Q: What does CCSD(T)//ωB97X-D3(BJ) give for the exchange reaction SiH2I2(g) + Al(CH3)3(g) → SiHI2CH3(g) + AlH(CH3)2(g) (remark: not checked against measurements; its basis overbinds saddles with such heavy atoms, so the barrier is probably too low)?
A: The activation enthalpy ΔH‡ at 298 K for the singlet pathway from isolated reactants is 63.0 kJ/mol.

Task: estimate the PW6B95-D3(BJ)//ωB97X-D3(BJ) result for the gas-phase reaction Mo(CO)5 + Si(NH2)4 → MoH(NHSi(NH2)3)(CO)5 (second reactant: a molecular model of an amino group; surface modeled: silicon nitride) (remark: not checked against measurements).
Answer: activation enthalpy ΔH‡ at 298 K for the singlet pathway from isolated reactants 99.9 kJ/mol

Q: What does ωB97M-V//PBE0-D3(BJ) give for the gas-phase reaction Zr(NMe2)3(NEtMe) → Zr(NHMe)(NMe2)3 + C2H4 (remark: not checked against measurements)?
A: The single-step enthalpy barrier at 298 K is 274.0 kJ/mol, the activation Gibbs energy ΔG‡ at 298 K and 1 bar for a single step is 274 kJ/mol, the activation Gibbs energy ΔG‡ at 500 K and 1 bar for a single step is 275 kJ/mol and the activation Gibbs energy ΔG‡ at 700 K and 1 bar for a single step is 275 kJ/mol.

Task: estimate the ωB97M(2)//PBE0-D3(BJ) result for the gas-phase reaction Nb(OEt)5 + SiH4 → NbH(OEt)4 + SiH3(OEt) (remark: not checked against measurements; the saddle lies below the separated products; a lower saddle may have been missed).
Answer: Δ‡H (one step, 298 K, from separated reactants) 26.3 kJ/mol